DFT results

N on O's site with added H near the interface of amorphous Al2O3 on bixbyite In2O3(001), 7.2 Å into the bixbyite In2O3 from interface 1 by TASK (remark: one site in one model; a metastable level in HSE06; the passivant doesn't stay bonded at the defect; a nearby site is lower; a lower state of another sort isn't counted; includes a wider rearrangement of the stack; an unsure charge correction; its depth differs with its charge; the same calculation in HSE06 missed its lab check) => transition level above valence band of bixbyite In2O3 (+5/+4) 0.28 eV